Simulation summary

HSE predicts that InSiO3 (space group P-31m) has a calculated least direct gap of 4.35 eV and a calculated band gap with spin-orbit coupling of 4.36 eV.

HSE gives Mg3Fe3(PO4)4 (space group P1) a calculated least direct gap of 3.91 eV.

HSE gives EuBr2 (space group Pnnm) a calculated least direct gap of 3.41 eV and a calculated band gap with spin-orbit coupling of 3.15 eV.

HSE gives Nd2MgO4 (space group Pnma) (remark: 4f levels left out) a calculated least direct gap of 4.41 eV and a calculated band gap with spin-orbit coupling of 4.34 eV.